| formula | functional | forward barrier Ea,fwd, referenced to the adsorbed reactant [eV] |
|---|---|---|
| the reaction Al(N(CH3)2)(CH3)* → Al(N(CH3)2)* + CH3* on Mo(111) | RPBE//rev-vdW-DF2 | 0.33 |